Simulation summary

Task: estimate the r2SCAN+rVV10 result for C2/m Ni3Sn4(20-1) on Pnma BaSi2O5(100) (remark: this method failed a lab check: work of separation).
Answer: separation work 0.477 J m-2

Q: What does r2SCAN+rVV10 give for rhombohedral RbLaS2(10-14) grown on B1 MgO(100)?
A: The separation work is 0.525 J m-2, the shortest interatomic distance across the interface is 2.55 Å and the interface dipole is 0.116 eV.